{"formula": "clean Ge(001)-2×1", "case": "band of the symmetric As-H stretch of AsH2 bonded to Ge (one mode per cell) at the reacting site after the step AsH3(g) → AsH2* + H* (at the two atoms of one dimer (bare Ge and bare Ge)), 2.6 nm² cell", "xc": "r2SCAN+rVV10", "remark": "the product may have lower forms", "harmonic wavenumber [cm-1]": 2129, "anharmonic wavenumber (Morse estimate) [cm-1]": 2049, "harmonic wavenumber with D in place of H [cm-1]": 1515}
{"formula": "α-cristobalite SiO2(101) with 4.9 single silanols per nm²", "case": "band of the antisymmetric Si-O stretch of O bonded to two Si (one mode per cell) at the reacting site before the step O-SiMe3* + SiH2Cl2 → O-SiH2Cl* + SiMe3Cl (earlier: SiMe3(NMe2) binds at O-H and loses NMe2 as HNMe2), 1.6 nm² cell", "xc": "rev-vdW-DF2", "remark": "such values missed their lab check in r2SCAN+rVV10", "harmonic wavenumber [cm-1]": 1041}
{"formula": "theta-aluminium oxide", "case": "substitutional N impurity at the O site (N_O), charge +2, at a 3-fold site of O, C1 symmetry, local vibrational mode: the only one, mainly a stretch of O-N", "xc": "PBEsol at r2SCAN's lattice", "remark": "its lab check passed, but had no case like this", "harmonic wavenumber [cm-1]": 1055}
{"formula": "pristine Mo(110)", "case": "band of the rock of CH2 bonded to C and Ru (mixed with the rock of CH3 bonded to C; C-C stretch of CH3 bonded to C; the higher in wavenumber of 2 such; one mode per cell) at the reacting site after the step Ru(dmbd)(CO)3 → Ru(dmbd)(CO)2* + CO* (dmbd = 2,3-dimethylbutadiene), 1.1 nm² cell", "xc": "rev-vdW-DF2", "remark": "such values missed their lab check in r2SCAN+rVV10; the product may have lower forms", "harmonic wavenumber [cm-1]": 1169}
{"formula": "bare Ru(0001)", "case": "band of the symmetric Ru-F stretch of F bonded to three Ru (2 modes per cell) at the reacting site after the step WF5* → WF4* + F* (earlier: WF6 dissociates at its bond to F), 1.0 nm² cell", "xc": "DFT (PBEsol)", "remark": "such values missed their lab check in r2SCAN+rVV10; the product may have lower forms", "harmonic wavenumber (intensity-weighted mean) [cm-1]": 387}
{"formula": "gallium(III) nitride (GaN)", "case": "Al-Si pair (Al_Ga–Si_Ga), charge +1, Cs symmetry, local vibrational mode: the 2nd highest of 9 found about its light atoms, mainly a stretch of N-Si", "xc": "RPBE at r2SCAN's lattice", "remark": "further local modes may be missing; may lie within the host's longitudinal optical band", "harmonic wavenumber [cm-1]": 773}
{"formula": "bare monoclinic HfO2(-111)", "case": "band of the antisymmetric C-H stretch of CH3 bonded to Si (5 modes per cell) at the reacting site after the step SiMe3Cl → SiMe3* + Cl*, 1.3 nm² cell", "xc": "DFT (PBEsol)", "remark": "such values missed their lab check in r2SCAN+rVV10; the product may have lower forms", "harmonic wavenumber (intensity-weighted mean) [cm-1]": 3030}
{"formula": "hydroxylated anatase TiO2(001), with 4.7 terminal OH per nm²", "case": "band of the bend of OH bonded to Ti (mixed with the torsion of OH bonded to Ti; the highest in wavenumber of 4 such; 2 modes per cell), 1.3 nm² cell", "xc": "DFT (PBEsol)", "remark": "such values missed their lab check in r2SCAN+rVV10; the real surface's full reconstruction is left out", "harmonic wavenumber (intensity-weighted mean) [cm-1]": 1059}
{"formula": "indium(III) phosphide (InP)", "case": "B-H pair (B_In–Hᵢ), charge -1, C3v symmetry, local vibrational mode: the 2nd highest of 7 found about its light atoms, a bend or wag of H across its bond to B, 2-fold degenerate", "xc": "DFT (r2SCAN)", "remark": "the defect has a further local mode, which wasn't calculated", "harmonic wavenumber [cm-1]": 998, "harmonic wavenumber (64-site cell, one k-point) [cm-1]": 992, "harmonic wavenumber (D in place of the defect's H) [cm-1]": 716}
{"formula": "hexagonal lanthanum(III) oxide", "case": "Ge-O pair (Ge_La–Oᵢ), charge -1, C1 but nearly Cs symmetry, local vibrational mode: the highest of 5, mainly a stretch of Ge-O", "xc": "DFT (r2SCAN)", "remark": "its lab check passed, but had no case like this; the structure may be metastable in r2SCAN; the structure changed as it relaxed", "harmonic wavenumber [cm-1]": 778, "harmonic wavenumber (¹⁸O in place of ¹⁶O at the defect's O) [cm-1]": 742}
{"formula": "amorphous InGaZnO4 with 6.9 OH per nm²", "case": "band of the twist of SiH2 bonded to two O (mixed with the bend of OH bonded to two Zn; one mode per cell) at the reacting site after the step O-H* + O-SiH2(NEt2)* → (O)2SiH2* + HNEt2 (earlier: SiH2(NEt2)2 binds at O-H and loses NEt2 as HNEt2), 1.2 nm² cell", "xc": "rev-vdW-DF2", "remark": "such values missed their lab check in r2SCAN+rVV10; one small patch, and a learned potential made the glass; the product may have lower forms", "harmonic wavenumber [cm-1]": 713}
{"formula": "β-Si₃N₄(0001) with NH₂ and NH coverages of 6.0 and 6.0 nm⁻²", "case": "band of the free N-H stretch of weakly hydrogen-bonded NH2 bonded to Si (one mode per cell) at the reacting site before the step N-HfCl2(NH2)* + NH3 → N-HfCl(NH2)2* + HCl (earlier: HfCl4 binds at N-H and loses Cl as HCl, then NH3 replaces the grafted group's Cl with NH2, releasing HCl), 1.5 nm² cell", "xc": "rev-vdW-DF2", "remark": "such values missed their lab check in r2SCAN+rVV10", "harmonic wavenumber [cm-1]": 3443}